Computed values

r2SCAN and r2SCAN+rVV10 gives SrIn(BF₄)F₂ (#1) (remark: signs depend on the cell's orientation) a r43 Pockels coefficient of 0.42 pm/V, a r52 Pockels coefficient of -0.31 pm/V, a r21 Pockels coefficient of -0.31 pm/V, a r42 Pockels coefficient of 0.20 pm/V, a r53 Pockels coefficient of 0.19 pm/V and a r63 Pockels coefficient of -0.16 pm/V. r2SCAN + spin-orbit coupling predicts that electrons in glaserite-type K₃Na(SeO₄)₂ has a maximum S²σ/τ at 300 K of 3.1 ×10¹⁰ W/(m K² s), a maximum S²σ/τ at 600 K of 8.4 ×10¹⁰ W/(m K² s) and a maximum S²σ/τ at 900 K of 15 ×10¹⁰ W/(m K² s). DFT-r2SCAN predicts that Sr₂ZnSnS₅ (#36) (remark: signs depend on the cell's orientation) has a piezoelectric constant e15 of 0.19 C/m², a piezoelectric constant e24 of -0.08 C/m², a piezoelectric constant e31 of 0.19 C/m², a piezoelectric constant e32 of 0.42 C/m² and a piezoelectric constant e33 of 0.72 C/m². r2SCAN+U and HSE06 gives Ca₂MnZrO₆ (#14) a frequency of the strongest IR mode of 534 cm^-1, an integrated intensity of the strongest infrared absorption band of 1622 km/mol, a sum of IR intensities of 13815 km/mol and an ωLO,max of 769 cm^-1. DFT-r2SCAN predicts that BaMgAgGe₂ (#119) has a plasma frequency of 4.0 eV, a ⟨v_F²⟩^(1/2) of 0.74 ×10⁶ m/s, a D(EF) including both spins of 0.26 per eV per atom, a dimensionless electron–phonon coupling (EPC) strength λ of 0.25, an electron–phonon transport coupling constant λtr of 0.25 and a λtr-weighted median phonon energy of 13 meV. DFT-r2SCAN gives Bi₂Al₄O₉ (#55) a dE_g/dT due to thermal expansion at 300 K of 0.05 meV/K, a lattice expansion contribution to the zero-point renormalization of the band gap of 16 meV and a thermal expansion contribution to the band gap renormalization at 300 K (including zero-point expansion) of 26 meV. r2SCAN + spin-orbit coupling gives holes in MgPt3O6 (Cmmm) (remark: The undoped crystal's own electrons and holes change the coefficient by 10 μV/K or more up to 10¹⁹ per cm³ at 600 K and up to 10²⁰ at 900 K, and the second set's often at heavier doping and lower temperature too. Those values hang on the gap, and on giving electrons and holes the same relaxation time. r2SCAN usually makes a gap too narrow. HSE06 gives these bands a gap of 1.21 eV) a Seebeck coefficient at 300 K and a carrier concentration of 1e+18 cm⁻³ of 684 μV/K, a Seebeck coefficient at 300 K and a carrier concentration of 1e+19 cm⁻³ of 485 μV/K, a Seebeck coefficient at 300 K and a carrier concentration of 1e+20 cm⁻³ of 285 μV/K and a Seebeck coefficient at 300 K and a carrier concentration of 1e+21 cm⁻³ of 72 μV/K. DFT-r2SCAN gives Zr₅Sb₃S (#193) an rms vibrational amplitude of zirconium along a single axis at T = 298 K of 0.078 Å, an rms vibrational amplitude of antimony along a single axis at T = 298 K of 0.075 Å and an rms vibrational amplitude of sulfur along a single axis at T = 298 K of 0.080 Å.